According to DD-PBE0 on HSE06 geometries, substitutional Cl in diamond cubic Si in Fd-3m (charge +2, spin 1/2, about C2v symmetry, nucleus: Si with 4 Si at 2.35 to 2.36 Å, 5.68 Å from the atom with the most spin, mean of 2 alike) (remark: the isotropic part lacks core polarization) has an A_iso(²⁹Si) of -11.2 MHz and an anisotropic ²⁹Si hyperfine constant b (A∥ = a + 2b) of -0.49 MHz.

At the DD-PBE0 on HSE06 geometries level, Zn incorporated on the Si sublattice in 4H-CSi (4H polytype, charge -1, spin 1/2, on the hexagonal site of Si, about Cs symmetry, nucleus: Si with 4 C at 1.86 to 1.90 Å, 1.86 Å from the atom with the most spin, mean of 2 alike) (remark: the isotropic part lacks core polarization) shows an A_iso(²⁹Si) of 23.1 MHz and an anisotropic ²⁹Si hyperfine constant b (A∥ = a + 2b) of -0.73 MHz.

At the PBEsol on HSE06 geometries level, interstitial C in β-Si3N4 in P63/m (charge +3, spin 1/2, about Cs symmetry, nucleus: Si with 4 N at 1.70 to 1.87 Å, 2.35 Å from the atom with the most spin, mean of 2 alike) (remark: the isotropic part lacks core polarization) shows an A_iso(²⁹Si) of -34.3 MHz and an anisotropic ²⁹Si hyperfine constant b (A∥ = a + 2b) of -0.77 MHz.